Simulation summary

Formula; Symmetry; Functional; Remark; Result
Fm-3m Al(111) on Cmcm FeAl6(001); -; r2SCAN+rVV10; -; "work of separation (WoS) 1.86 J/m^2; minimum distance across the interface d_min 2.38 Å; contact potential difference Φ(Al) − Φ(FeAl6) -0.372 eV"
a-ZrO2 covered by Ba3Al; -; r2SCAN with HSE06 band edges; "a learned potential made the glass; doubtful"; p-type Schottky barrier 4.38 eV
rhombohedral CuInO2(11-20) with a cubic LaMg(110) overlayer; -; r2SCAN+rVV10 with HSE06 band edges; this method failed a lab check: a barrier's change between two metals on one substrate; "n-type Schottky barrier -0.0452 eV; p-type Schottky barrier 1.73 eV"
cubic Pb(100) on a tetragonal SnO(001) substrate; -; r2SCAN+rVV10; this method failed a lab check: work of separation; work of separation (WoS) 0.373 J/m^2
amorphous SiO2/HfO2 with a mixed-oxide dipole layer (75% Li, 25% Ti); -; DFT-r2SCAN; a learned potential made the glass; "Vt shift -0.715 V; thickness increase 1.28 Å; energy per cation relative to the crystalline oxide -0.527 eV"
rhombohedral InSe(0001) on a tetragonal Ba4As2O(001) substrate; -; r2SCAN+rVV10; -; "work of separation (WoS) 0.427 J/m^2; minimum distance across the interface d_min 3.46 Å; interfacial dipole 1.57 eV"
TcCoAl; I4mm; DFT-r2SCAN; -; "maximum local moment m_max 1.20 μ_B; μ0M 0.391 T; magnitude of the spin polarization at the Fermi level 63 %; E(lowest non-FM order) − E(FM) 26 meV per magnetic atom"
2D heterostructure GaTe/MoSe2; -; r2SCAN+rVV10; -; "interlayer adhesion energy 14.4 meV/Å^2; interlayer distance 3.68 Å; interfacial dipole -0.0729 eV"